Calculated properties

Cd2PI (R3m) | PET-OMat-S+D3(BJ) (machine-learned potential) | G_VRH 7.53 GPa | Hill-averaged Young's modulus 20.79 GPa | elastic stiffness constant C11 65.13 GPa | elastic stiffness constant C12 36.34 GPa | elastic stiffness constant C13 11.25 GPa | elastic stiffness constant C33 36.89 GPa
Hf2Li (I4/mmm) | MACE-MPA-0 (machine-learned potential) (remark: doubtful: it relaxed to a cell whose proportions differ from the given one's by over 8%) | G_VRH 27.63 GPa | Hill-averaged Young's modulus 66.23 GPa | elastic stiffness constant C11 153.7 GPa | elastic stiffness constant C12 7.36 GPa | elastic stiffness constant C13 24.63 GPa | elastic stiffness constant C33 23.89 GPa
CaGe2 (I4/mmm) | MACE-MPA-0 (machine-learned potential) | G_VRH 13.22 GPa | Hill-averaged Young's modulus 36.62 GPa | total energy with respect to the R-3m structure 152.2 meV per atom | Hill-averaged Poisson ratio 0.385 | longitudinal acoustic velocity (polycrystalline average) 3.927 km s⁻¹ | polycrystalline transverse sound velocity 1.697 km s⁻¹
InGa2P2As (Imm2) | GFN1-xTB (tight binding) | G_VRH 31.52 GPa | Hill-averaged Young's modulus 81.86 GPa
Mn2FeNi5 (Pmmm) | PET-OMat-S (machine-learned potential) | G_VRH 71.44 GPa | Hill-averaged Young's modulus 182.2 GPa | Hill-averaged Poisson ratio 0.276 | longitudinal acoustic velocity (polycrystalline average) 5.247 km s⁻¹ | polycrystalline transverse sound velocity 2.921 km s⁻¹ | θD^el 430.5 K
InSe (Pnnm), same cell size and shape as InS | GGA-PBE | G_VRH 18.36 GPa | Hill-averaged Young's modulus 46.80 GPa | Hill-averaged Poisson ratio 0.275 | longitudinal acoustic velocity (polycrystalline average) 3.095 km s⁻¹ | polycrystalline transverse sound velocity 1.725 km s⁻¹
rhombohedral graphite (C) (R-3m) | rev-vdW-DF2 | G_VRH 116.9 GPa | Hill-averaged Young's modulus 281.6 GPa | elastic stiffness constant C11 1060 GPa | elastic stiffness constant C12 189.4 GPa | elastic stiffness constant C13 -3.91 GPa | elastic stiffness constant C33 40.52 GPa; vs measured: C (diamond, Fd-3m): shear modulus = 536 GPa (Voigt average of single-crystal constants), Young's modulus = 1000 GPa (type IIa)
SnSi3 (P3m1), same cell size and shape as GeSi3 | PET-OMat-S (machine-learned potential) | G_VRH 34.78 GPa | Hill-averaged Young's modulus 94.37 GPa | elastic stiffness constant C11 157.2 GPa | elastic stiffness constant C12 86.28 GPa | elastic stiffness constant C13 74.03 GPa | elastic stiffness constant C33 207.6 GPa
wurtzite SiGe (P63mc) | MACE-MPA-0 (machine-learned potential) | G_VRH 46.43 GPa | Hill-averaged Young's modulus 116.0 GPa | total energy with respect to the Imm2 structure 11.39 meV per atom | Hill-averaged Poisson ratio 0.249 | hardness (Vickers, empirical estimate) 7.012 GPa | longitudinal acoustic velocity (polycrystalline average) 6.032 km s⁻¹
YSc2GaN4 (R-3m), R-3m order with 20% unlike pairs | SevenNet-l3i5 (machine-learned potential) | G_VRH 91.09 GPa | Hill-averaged Young's modulus 234.3 GPa | highest phonon frequency at q = 0 for the cell used in the calculation 668.7 cm-1 | total energy minus that of the R3m configuration in which 20% of pairs are unlike 0.139 meV per atom
Ti2W2CN (I-4m2) | PET-OMat-S (machine-learned potential) | G_VRH 79.77 GPa | Hill-averaged Young's modulus 211.7 GPa | elastic stiffness constant C11 415.7 GPa | elastic stiffness constant C12 147.9 GPa | elastic stiffness constant C13 136.2 GPa | elastic stiffness constant C33 234.8 GPa
RuNiCo2 (R3m) | MACE-MPA-0 (machine-learned potential) | G_VRH 118.6 GPa | Hill-averaged Young's modulus 302.4 GPa | elastic stiffness constant C11 416.0 GPa | elastic stiffness constant C12 163.9 GPa | elastic stiffness constant C13 114.5 GPa | elastic stiffness constant C33 403.6 GPa
In5P2Sb3 (R3m) | PET-MAD-S 1.6+D3(BJ) (machine-learned potential) | G_VRH 23.03 GPa | Hill-averaged Young's modulus 60.12 GPa | elastic stiffness constant C11 84.92 GPa | elastic stiffness constant C12 35.38 GPa | elastic stiffness constant C13 31.32 GPa | elastic stiffness constant C33 97.91 GPa
ZrMo2TiSi4 (Pmm2) | PET-OMAD-S (machine-learned potential) | G_VRH 66.27 GPa | Hill-averaged Young's modulus 173.4 GPa | Hill-averaged Poisson ratio 0.309 | longitudinal acoustic velocity (polycrystalline average) 6.351 km s⁻¹ | polycrystalline transverse sound velocity 3.342 km s⁻¹ | θD^el 446.1 K
KLaSn2O6 (P4/mmm) | SevenNet-l3i5 (machine-learned potential) | G_VRH 81.37 GPa | Hill-averaged Young's modulus 206.0 GPa | elastic stiffness constant C11 268.2 GPa | elastic stiffness constant C12 76.54 GPa | elastic stiffness constant C13 87.81 GPa | elastic stiffness constant C33 279.9 GPa
In2GaAlS6 (R3) | MACE-MPA-0 (machine-learned potential) | G_VRH 16.91 GPa | Hill-averaged Young's modulus 47.01 GPa | elastic stiffness constant C11 118.7 GPa | elastic stiffness constant C12 71.29 GPa | elastic stiffness constant C13 39.33 GPa | elastic stiffness constant C33 111.5 GPa